* the transition state of the gas-phase protolysis NbH2F3 + H2 → NbH3F2 + HF, singlet path: ωB97X-D3(BJ) magnitude of the imaginary frequency 800 cm-1, Nb-H distance (additional bond between the two reactants) 2.02 Å, Nb-H Mayer bond order (additional bond between the two reactants) 0.20, total Hirshfeld charge on the first reactant's atoms -0.03 e
* gas-phase TS for protolytic formation of IrI(CO)3 from IrCl(CO)3 and HI with release of HCl, S = 0 pathway: ωB97X-D3(BJ) magnitude of the imaginary frequency 382 cm-1, total Hirshfeld charge on the first reactant's atoms 0.12 e
* gas-phase TS for protolytic formation of Mo(OOH)Cl3 from MoCl4 and H2O2 with release of HCl, on the triplet surface: ωB97X-D3(BJ) magnitude of the imaginary frequency 776 cm-1, total Hirshfeld charge on the first reactant's atoms -0.12 e, net spin population on the first reactant's atoms 1.96
* transition state of the gas-phase oxidative addition Ru(CH3)Cp(CO) + CH3OH → RuH(CH3O)(CH3)Cp(CO), S = 0 pathway: ωB97X-D3(BJ) magnitude of the imaginary frequency 973 cm-1, total Hirshfeld charge on the first reactant's atoms 0.22 e
* the second transition state in the aqueous cleavage of the Al-O bond of AlF2(H2O)-OAl(OH)2(H2O) (a cluster model of Al2O3) by H2O2 (keeping its O-O bond), 3 further explicit waters, etchant at 1 mol/L, a path on which the metal first binds the new group; at this point: 2 H transfers: B3LYP-D4/C-PCM magnitude of the imaginary frequency 249 cm-1
* gas-phase abstraction TS connecting the reactants Ta(CH3)3Cl2 + CH3 to the products Ta(CH3)3Cl + CH3Cl, along the doublet reaction coordinate: ωB97X-D3(BJ) magnitude of the imaginary frequency 656 cm-1, Ta-C distance (additional bond between the two reactants) 3.89 Å, Ta-C Mayer bond order (additional bond between the two reactants) 0.17, total Hirshfeld charge on the first reactant's atoms -0.07 e, net spin population on the first reactant's atoms 0.57
* gas-phase TS for protolytic formation of Ta(CH3)3(PH2)Cl from Ta(CH3)3Cl2 and PH3 with release of HCl, S = 0 pathway: ωB97X-D3(BJ) magnitude of the imaginary frequency 412 cm-1, total Hirshfeld charge on the first reactant's atoms -0.01 e
* Ga(CH3)3 + O → Ga(CH2)(CH3)2 + OH abstraction transition state in the gas phase, on the triplet surface: ωB97X-D3(BJ) magnitude of the imaginary frequency 1535 cm-1, Ga-O distance (additional bond between the two reactants) 1.87 Å, Ga-O Mayer bond order (additional bond between the two reactants) 0.86, C-O distance (additional bond between the two reactants) 2.37 Å, C-O Mayer bond order (additional bond between the two reactants) 0.14, total Hirshfeld charge on the first reactant's atoms 0.34 e
* the transition state of the gas-phase protolysis Ni(Me-amd)2 + HI → Ni(Me-amd)I + HMe-amd, singlet path, step 2 of 2; HMe-amd: N,N'-dimethylacetamidine, Me-amd: N,N'-dimethylacetamidinate: ωB97X-D3(BJ) (remark: spin-contaminated) magnitude of the imaginary frequency 47 cm-1, total Hirshfeld charge on the first reactant's atoms 0.35 e, magnitude of the net spin population on the first reactant's atoms 0.04
* transition state of the gas-phase ligand metathesis of Ta(CH3)3Cl2 with GeH4 yielding TaH(CH3)2Cl2 and GeH3CH3, S = 0 pathway: ωB97X-D3(BJ) magnitude of the imaginary frequency 324 cm-1, Ta-Ge distance (additional bond between the two reactants) 2.80 Å, Ta-Ge Mayer bond order (additional bond between the two reactants) 0.40, total Hirshfeld charge on the first reactant's atoms -0.11 e
* transition state of the gas-phase protolysis Ni(CH2CHCH2)Cp + (CH3)3CNH2 → Ni((CH3)3CNH)Cp + CH3CHCH2, S = 0 pathway: ωB97X-D3(BJ) magnitude of the imaginary frequency 1318 cm-1, total Hirshfeld charge on the first reactant's atoms -0.02 e
* transition state of the gas-phase ligand exchange SiH2Cl2 + SiH4 → SiH3Cl + SiH3Cl, S = 0 pathway: ωB97X-D3(BJ) magnitude of the imaginary frequency 228 cm-1, Si-Si distance (additional bond between the two reactants) 2.85 Å, Si-Si Mayer bond order (additional bond between the two reactants) 0.22, total Hirshfeld charge on the first reactant's atoms -0.12 e
* TS1 structure for attack of HF on In(OH)2(H2O)-OIn(OH)2(H2O) (a molecular model of In2O3) leading to In–O cleavage in water, 3 further explicit waters, etchant at 1 mol/L, a path on which the metal first binds the new group; at this point: In-F forms: B3LYP-D4/C-PCM magnitude of the imaginary frequency 103 cm-1, In-F distance (forming bond) 2.539 Å
* gas-phase TS for protolytic formation of TaBrCl4 from TaBr2Cl3 and HCl with release of HBr, S = 0 pathway: ωB97X-D3(BJ) magnitude of the imaginary frequency 546 cm-1, total Hirshfeld charge on the first reactant's atoms 0.00 e
* the transition state of the gas-phase ligand exchange Rh(CH2CHCH2)(CO)2 + SiCl(CH3)3 → RhCl(CO)2 + Si(CH2CHCH2)(CH3)3, singlet path, step 1 of 2: ωB97X-D3(BJ) magnitude of the imaginary frequency 136 cm-1, Rh-Si distance (additional bond between the two reactants) 2.67 Å, Rh-Si Mayer bond order (additional bond between the two reactants) 0.34, total Hirshfeld charge on the first reactant's atoms 0.09 e
* gas-phase TS for protolytic formation of Rh(CH2CHCH2)2(PH2) from Rh(CH2CHCH2)3 and PH3 with release of CH3CHCH2, S = 0 pathway: ωB97X-D3(BJ) magnitude of the imaginary frequency 1405 cm-1, total Hirshfeld charge on the first reactant's atoms -0.01 e
* the transition state of the gas-phase protolysis HfCl4 + HN(CH3)2 → Hf(N(CH3)2)Cl3 + HCl, singlet path: ωB97X-D3(BJ) magnitude of the imaginary frequency 33 cm-1, total Hirshfeld charge on the first reactant's atoms -0.07 e
* gas-phase TS for protolytic formation of TaH2Cl3 from TaHCl4 and H2 with release of HCl, S = 0 pathway: ωB97X-D3(BJ) magnitude of the imaginary frequency 344 cm-1, Ta-H distance (additional bond between the two reactants) 2.24 Å, Ta-H Mayer bond order (additional bond between the two reactants) 0.13, total Hirshfeld charge on the first reactant's atoms -0.02 e
* barrier-top structure of the gas-phase ligand exchange VCl4 + SiH3N(CH3)2 → V(N(CH3)2)Cl3 + SiH3Cl, along the doublet reaction coordinate: ωB97X-D3(BJ) magnitude of the imaginary frequency 213 cm-1, total Hirshfeld charge on the first reactant's atoms -0.12 e, net spin population on the first reactant's atoms 1.01
* the transition state of the gas-phase insertion NbH3Cp2 + SiF2 → NbH2(SiHF2)Cp2, singlet path: ωB97X-D3(BJ) magnitude of the imaginary frequency 220 cm-1, total Hirshfeld charge on the first reactant's atoms 0.31 e
* gas-phase TS for protolytic formation of AlH(CH3)(PH2) from AlH(CH3)2 and PH3 with release of CH4, S = 0 pathway: ωB97X-D3(BJ) magnitude of the imaginary frequency 1304 cm-1, Al-H distance (additional bond between the two reactants) 1.71 Å, Al-H Mayer bond order (additional bond between the two reactants) 0.24, total Hirshfeld charge on the first reactant's atoms -0.01 e
* transition state of the gas-phase ligand exchange Rh(hfac)(CO)2 + BH3 → RhH(CO)2 + BH2OC(CF3)(CHC(CF3)(O)), singlet path, step 2 of 2; hfac: hexafluoroacetylacetonate: ωB97X-D3(BJ) magnitude of the imaginary frequency 249 cm-1, Rh-B distance (additional bond between the two reactants) 2.29 Å, Rh-B Mayer bond order (additional bond between the two reactants) 0.51, total Hirshfeld charge on the first reactant's atoms 0.18 e
* TS(RhH(PF3)3 + NH3 → RhH2(NH2)(PF3)3, gas-phase oxidative addition), S = 0 pathway: ωB97X-D3(BJ) magnitude of the imaginary frequency 1156 cm-1, total Hirshfeld charge on the first reactant's atoms 0.14 e
* TS(Pt(CH2CHCH2)2 + CH3OH → PtH(CH2CHCH2)2(CH3O), gas-phase oxidative addition), S = 0 pathway: ωB97X-D3(BJ) magnitude of the imaginary frequency 1097 cm-1, total Hirshfeld charge on the first reactant's atoms 0.17 e
* gas-phase addition TS for VOCl3 + HI → V(OH)Cl3I, S = 0 pathway: ωB97X-D3(BJ) magnitude of the imaginary frequency 961 cm-1, total Hirshfeld charge on the first reactant's atoms 0.02 e
* transition state of the gas-phase silylation Mo(CH2CHCH2)Cp(CO)2 + Si2Cl6 → Mo(SiCl3)Cp(CO)2 + SiCl3CH2CHCH2, S = 0 pathway: ωB97X-D3(BJ) magnitude of the imaginary frequency 76 cm-1, H-Si distance (additional bond between the two reactants) 2.63 Å, H-Si Mayer bond order (additional bond between the two reactants) 0.15, total Hirshfeld charge on the first reactant's atoms 0.57 e
* transition state of the gas-phase oxidative addition Ru(cod)(CO)2 + H2O → RuH(cod)(OH)(CO)2, singlet path; cod: 1,5-cyclooctadiene: ωB97X-D3(BJ) magnitude of the imaginary frequency 1356 cm-1, total Hirshfeld charge on the first reactant's atoms 0.18 e
* the transition state of the gas-phase oxygen transfer Ru(cymene) + N2O → RuO(cymene) + N2, triplet path, step 1 of 2; cymene: p-cymene: ωB97X-D3(BJ) magnitude of the imaginary frequency 62 cm-1, Ru-N distance (additional bond between the two reactants) 2.04 Å, Ru-N Mayer bond order (additional bond between the two reactants) 0.57, total Hirshfeld charge on the first reactant's atoms 0.45 e, net spin population on the first reactant's atoms 1.12
* the transition state of the gas-phase protolysis Hf(CH3O)Cl3 + CH3OH → Hf(CH3O)2Cl2 + HCl, singlet path: ωB97X-D3(BJ) magnitude of the imaginary frequency 180 cm-1, total Hirshfeld charge on the first reactant's atoms 0.01 e
* transition state of the gas-phase ligand metathesis of WH3Cl2 with AlH3 yielding WH4Cl and AlH2Cl, S = 1/2 pathway, step 1/2: ωB97X-D3(BJ) magnitude of the imaginary frequency 66 cm-1, W-Al distance (additional bond between the two reactants) 2.62 Å, W-Al Mayer bond order (additional bond between the two reactants) 0.52, W-H distance (additional bond between the two reactants) 1.89 Å, W-H Mayer bond order (additional bond between the two reactants) 0.41, total Hirshfeld charge on the first reactant's atoms -0.16 e
* transition state of the gas-phase protolysis PtH2(MeCp)(CH3) + H2 → PtH3(MeCp) + CH4, S = 0 pathway: ωB97X-D3(BJ) magnitude of the imaginary frequency 920 cm-1, Pt-H distance (additional bond between the two reactants) 1.66 Å, Pt-H Mayer bond order (additional bond between the two reactants) 0.37, total Hirshfeld charge on the first reactant's atoms -0.05 e
* second transition structure along the aqueous reaction pathway for F⁻-mediated Sc–O scission in Sc2O3 modeled as a Sc(OH)F(H2O)-OSc(OH)2(H2O) cluster, 3 further explicit waters, etchant at 1 mol/L, a path on which the metal first binds the new group; at this point: Sc-O breaks: B3LYP-D4/C-PCM magnitude of the imaginary frequency 70 cm-1